Computed values

Within r²SCAN+rVV10, a regular Ga-O bond near the interface of SiO2 on the polar faces of GaN (0.0 Å into the GaN from interface 1, the Ga face, (0001), of GaN against SiO2, total charge 0, reaction: Ga-O + H2O → Ga-OH + H-O) (remark: one path at one site in one model; the end is hardly a minimum; not checked against measurements) is found to have an energy of the final state relative to the neutral site alone and H2O in the gas of -1.58 eV.